{"formula": "Cu at the Σ3 (112)[1-10] symmetric tilt grain boundary in fcc Al", "case": "one solute atom per 0.78 nm²", "xc": "RPBE", "remark": "the same calculation in r2SCAN missed its lab check", "segregation energy from a substitutional site in bulk Al (negative if bound) (most stable site) [eV]": -0.20}